{"formula": "BaO", "sg": "P4_2/mnm", "xc": "an optimally tuned hybrid (PBE-based, with a spin-orbit correction)", "calculated energy difference ΔEg between the smallest direct and fundamental band gaps using the optimally tuned (OT) hybrid [eV]": 0.27}